First-principles data

| Compound | System | Method | Remark | C_Q(⁷¹Ga) [MHz] |
|---|---|---|---|---|
| amorphous InGaZnO₄ | Ga atom (bonded to 4 O; to 5 O without the defect; 3.81 Å from the defect) at interstitial H (charge +1; as a hydroxyl; nearest metals Ga at 2.3 Å, Zn at 2.6 Å, In at 2.8 Å, In at 2.9 Å and In at 3.0 Å) | LAK on r²SCAN geometries | such values missed their lab check; a learned potential made the glass; includes a lasting rearrangement of the glass | 26.0 |